At the DD-RSH-CAM level, Ni substituting for Si (Ni_Si) in sinoite (N2OSi2) (remark: this method missed its lab check) shows a minimum stable charge state of -2 e.

According to transition-state theory on r2SCAN+rVV10, the etch step (*O)3SiH + H2O(g) → (*O)3Si(OH) + H2(g) (H2O replacing H) on α-cristobalite SiO2(101) with 4.9 Si-H per nm² (1.63 nm² cell) (remark: this method missed its lab check on barriers) has a log10 of the elementary-step rate per free surface site in s⁻¹ from the gas at p = 1 Torr and T = 25 °C of -19.4, a log10 of the elementary-step rate per free surface site in s⁻¹ from the gas at p = 1 Torr and T = 250 °C of -10.2, a log10 of the elementary-step rate per free surface site in s⁻¹ from the gas at p = 1 Torr and T = 600 °C of -5.1, a log10 of the rate constant in s⁻¹ for reaction from the adsorbed state at 25 °C of -14.0 and a log10 of the rate constant in s⁻¹ for reaction from the adsorbed state at 250 °C of -3.3.